| Crystal | Symmetry | System | Functional | Remark | Result | experiment |
|---|---|---|---|---|---|---|
| Ta2NbMoSe8 | Imm2 | +3.6% biaxial strain in the (010) plane, other dimensions held | PBE+D3(BJ) | doubtful | density of states within about 0.4 eV of the Fermi energy 0.593 states/eV per atom | - |
| hexagonal Co₆TiSiGe₅ | P6mm | +0.75% uniaxial strain along [0001] | DFT (PBE) | - | density of states within about 0.4 eV of the Fermi energy 0.739 states/eV per atom; spin polarization P close to the Fermi level -1.25 %; maximum local spin moment 0.221 μB | - |
| cementite (Fe3C) | Pnma | -2% uniaxial strain along [001] | DFT-LDA | - | density of states within about 0.4 eV of the Fermi energy 0.800 states/eV per atom; spin polarization P close to the Fermi level -26.11 %; maximum local spin moment 2.087 μB | - |
| orthorhombic MnFeNi₂ | Pmmm | +3.38% shear strain between [001] and [010] | DFT (PBEsol) | - | density of states within about 0.4 eV of the Fermi energy 0.964 states/eV per atom; maximum local spin moment 2.841 μB; E_strain 6.054 meV/atom; shearing stress 5.266 GPa | - |
| hexagonal WMo₂N₃ | P6₃/mmc | at 7.5 GPa | DFT (PBE) | - | density of states within about 0.4 eV of the Fermi energy 0.458 states/eV per atom | - |
| hexagonal V₃S₄ (trivanadium tetrasulfide) | P6₃/m | +1.6% uniaxial strain along [11-20] | rSCAN | - | density of states within about 0.4 eV of the Fermi energy 0.511 states/eV per atom | - |
| orthorhombic FePdPt₂ | Pmmm | +1.5% shear strain between [010] and [100] | DFT (PBEsol) | - | density of states within about 0.4 eV of the Fermi energy 1.006 states/eV per atom; maximum local spin moment 3.222 μB; E_strain 1.198 meV/atom; shearing stress 1.812 GPa | - |
| trigonal TiMoS₃Se | P3m1 | +1.5% biaxial strain in the (0001) plane | GFN1-xTB (tight binding) | doubtful: it relaxed to a cell whose proportions differ from the given one's by over 8% | density of states within about 0.4 eV of the Fermi energy 0.529 states/eV per atom; E_strain 4.210 meV/atom; average in-plane stress (tensile positive) 2.364 GPa | - |
| monoclinic W₃TiSe₅Te₃ | Pm | - | PBE+D3(BJ) | - | density of states within about 0.4 eV of the Fermi energy 0.401 states/eV per atom | - |
| orthorhombic Ru₂RhCo | Pmm2 | +3% biaxial strain in the (001) plane | DFT (PBEsol) | - | density of states within about 0.4 eV of the Fermi energy 1.252 states/eV per atom; maximum local spin moment 1.283 μB; average in-plane stress (tensile positive) 15.80 GPa | - |
| trigonal V₃ReS₆Se₂ | P3m1 | on the lattice of Mo3ReS6Se2 | vdW-DF | - | density of states within about 0.4 eV of the Fermi energy 0.534 states/eV per atom; spin polarization P close to the Fermi level -16.88 %; maximum local spin moment 0.868 μB | - |
| monoclinic ordered Hf₀.₁₂₅Zr₀.₇₅Ti₀.₁₂₅N | P2/m | - | DFT-LDA | - | density of states within about 0.4 eV of the Fermi energy 0.341 states/eV per atom | - |
| monoclinic TaW₃Se₅Te₃ | Pm | -1.5% uniaxial strain along [100] | PBE+D3(BJ) | doubtful | density of states within about 0.4 eV of the Fermi energy 0.302 states/eV per atom | - |
| Ca2Mn2N | P4/mmm | -1% biaxial strain in the (001) plane | DFT (PBEsol) | - | density of states within about 0.4 eV of the Fermi energy 0.826 states/eV per atom | - |
| Ta6CN2 | P-31c | - | DFT (PBE) | - | density of states within about 0.4 eV of the Fermi energy 0.312 states/eV per atom; relative energy E_rel (reference: P312 ordering) 0.173 meV/atom | - |
| tetragonal Na₂FeCdAs₂ | P4̄m2 | no spin | r2SCAN meta-GGA | - | density of states within about 0.4 eV of the Fermi energy 0.983 states/eV per atom | - |
| monoclinic ZrV₃O₈ | C2/m | -1% uniaxial strain along [010] | DFT (PBE) | - | density of states within about 0.4 eV of the Fermi energy 0.523 states/eV per atom; spin polarization P close to the Fermi level 96.52 %; maximum local spin moment 1.065 μB; E_strain 0.620 meV/atom; uniaxial normal stress (compression negative) -2.377 GPa | - |
| B2 MnAu | Pm-3m | - | AM05 | - | density of states within about 0.4 eV of the Fermi energy 0.594 states/eV per atom; maximum local spin moment 3.737 μB | MnAu (body-centred tetragonal, c/a < 1, P4/mmm): ordered moment = 4.2 μB (for Mn) |
| orthorhombic CaZnCo₂Al₈ | Cmmm | - | DFT (PBE) | - | density of states within about 0.4 eV of the Fermi energy 0.292 states/eV per atom | - |
| Co2Ni3Si10 | I4/mmm | -0.75% biaxial strain in the (001) plane | r2SCAN meta-GGA | - | density of states within about 0.4 eV of the Fermi energy 0.152 states/eV per atom | - |
| tetragonal Ba₃TaTi₂O₉ | P4/mmm | - | DFT (PBEsol) | - | density of states within about 0.4 eV of the Fermi energy 0.194 states/eV per atom; maximum local spin moment 0.094 μB | - |
| cubic dititanium carbide | - | - | WC | - | density of states within about 0.4 eV of the Fermi energy 0.527 states/eV per atom | - |
| monoclinic CaHfCu₇Hg₃ | Pm | - | DFT (PBEsol) | - | density of states within about 0.4 eV of the Fermi energy 0.475 states/eV per atom | - |
| tetragonal Sn₃ZrPtS₇ | I4mm | - | PW91 | - | density of states within about 0.4 eV of the Fermi energy 0.227 states/eV per atom | - |